r2SCAN+rVV10 predicts that TiPt2Cu(110) surface (I4/mmm, #139) has a surface energy γ of 2.8 J m-2.
the study of a defect in HSE06 (with r2SCAN+rVV10's lattice and size correction) predicts that the point defect Se_N in oxalonitrile (Pbca, #61) has a donor level below the CBM (HSE06) of 2.99 eV, a defect acceptor ionization energy E_A − E_V calculated with HSE06 of 5.63 eV and a min(E_T − E_V, E_C − E_T) for the deepest defect level in HSE06 of 2.99 eV.
r2SCAN gives PrOS (Cmce, #64) a formation energy of -2.8 eV per atom.
r2SCAN gives scandium chromite (R-3, #148) a bulk modulus of 206 GPa.
r2SCAN predicts that Zn16Hf7NbO32 (C2/m) has an average volume per atom of 13 Å3/atom.
r2SCAN+rVV10 predicts that La4As3 (I-43d) has a formation energy of -1.6 eV per atom.
r2SCAN predicts that spinel Y2MgSe4 (remark: no self-trapped carrier was found) has an energy gain upon hole self-trapping of 0.00 eV.
HSE06 predicts that La11ScIn20O48 (F222, #22) has a magnetization M of 0.0 μB per atom.